corundum (Al<sub>2</sub>O<sub>3</sub>), C<sub>O</sub>, charge -1, spin 1/2, about C2 symmetry, nucleus: O with 4 Al at 1.80 to 2.09 Å, 2.64 Å from the atom with the most spin, mean of 2 alike; DD-PBE0 on HSE06 geometries (remark: the sign means little, as η is near 1); oxygen-17 quadrupole coupling constant (QCC): -1.97 MHz